Simulation summary

gas-phase reaction SiH3N(C(CH3)(NCH3))(CH3) → SiH3NC(CH3)(NCH3) + CH3; ωB97M-V//PBE0-D3(BJ) (remark: not checked against measurements; a species has a lower, rearranged form); molar enthalpy of reaction at 298 K: 348.1 kJ/mol
solid CH3NOSi (SMILES O=C=N[SiH3]), molecular crystal, space group Pnma, 4 formula units per primitive cell; PBE0-D4//rev-vdW-DF2 (remark: the same calculation in rev-vdW-DF2 missed its lab check on differences between like compounds); E$_{sub}$ (no ZPE or thermal corrections): 46.6 kJ/mol; ΔH$_{subl}$ at T = 298 K: 40.5 kJ/mol; DFT-D4 dispersion term in the electronic sublimation energy: 42.0 kJ/mol
bare TiN(100), ordered monolayer of the thiol C8H18S (R-SH → RS* + ½ H2, R = octyl), 3.74 molecules per nm², 1 per cell; rev-vdW-DF2; number of gauche defects in the chains: 0 per cell; mean number of surface anchoring bonds: 1 per molecule; S_ads–Ti_surf bond distance: 2.40 Å
the gas-phase dissociative ionization e⁻ + InCpMe → InCp⁺ + CH3 + 2 e⁻; ωB97M-V//ωB97X-D3(BJ) (remark: not checked against measurements); E$_{th}$ (thermochemical, 0 K): 8.02 eV
Si-terminated C54-TiSi$_2$(111) with one outermost-layer Si atom replaced by S, axes a < b < c; rev-vdW-DF2 (remark: the clean surface is partly reconstructed); z(S) − z(top atoms of clean surface): 0.19 Å; off-centre displacement of the sulfur atom: 0.79 Å; closest sulfur–titanium contact distance: 2.45 Å; closest sulfur–silicon contact distance: 2.67 Å; QTAIM charge of S: -0.97 e; max. host atom displacement: 0.24 Å
reaction Ni(CO)4* → Ni(CO)3* + CO* on Ni/Si-terminated NiSi(111) precovered with 2.6 H per nm², 1.16 nm² cell; rev-vdW-DF2 (remark: this method missed its lab check on clean surfaces' barriers; only an estimate, as no saddle converged); apparent activation energy relative to the gas-phase reactant: -0.82 eV
gas-phase ligand exchange MoO2(acac)2 + AlH3 → MoH(O)2(acac) + AlH2(acac), acac: acetylacetonate; PBE0-D3(BJ)//ωB97X-D3(BJ) (remark: not checked against measurements); enthalpic barrier at 298 K from infinitely separated reactants along the singlet reaction path: -69.5 kJ/mol
Cu-Al compound CuAl in C2/m, (310) face, outer planes as cut: Cu/Al2/Al/Cu at depths of 0.0/0.4/0.5/0.9 Å, axes: 12.1 × 4.1 × 6.9 Å; optB88-vdW//rev-vdW-DF2 (remark: not checked against measurements); surface energy (at mid-range chemical potentials): 1.4 J m⁻²
amorphous In2O3, In atom (bonded to 6 O; to 5 O without the defect; 3.47 Å from the defect) at an O vacancy (charge +2; the missing O was bonded to 4 In; nearest metals In at 1.9 Å, In at 2.3 Å, In at 2.6 Å, In at 2.8 Å and In at 3.0 Å); r2SCAN (remark: not checked against measurements; a learned potential made the glass; without the cell's charged background, about 0.2 eV higher per unit of positive charge; with the core hole its sign may differ); In 1s BE shift (initial state only) vs. mean In BE of the defect-free film: 0.01 eV; initial-state In 1s core-level shift (CLS) from the same atom's binding energy in the pristine structure: -0.04 eV
the reaction CH3NH2* → CH3* + NH2* on W(110); RPBE//rev-vdW-DF2 (remark: only an estimate, as no saddle converged); forward barrier E$_a$,fwd, referenced to the adsorbed reactant: 1.37 eV; apparent activation energy relative to the gas-phase reactant: 0.60 eV
the reaction cyclo[CCCH2CH2CHCHCH2CH]* + O* → cyclo[CCCH2CHCHCHCH2CH]* + OH* on Rh(211); RPBE//rev-vdW-DF2 (remark: not checked against measurements); ΔE$_r$ (each adsorbed species calculated separately): -0.13 eV
interstitial H near the interface of HfO2/SiO2 on Si0.75Ge0.25(001) strained to Si, 0.4 Å into the Si0.75Ge0.25 from interface 4, the lower (001) face of Si0.75Ge0.25 against SiO2, bonded to 2 Si at charge +1, bonded to 1 Si at charge -1, Fermi level at the VBM of Si0.75Ge0.25, against H2 molecules; HSE06 (remark: one site in one model; not checked against measurements); E$_f$ (q = +1): 0.62 eV; E$_f$ (q = 0): 1.34 eV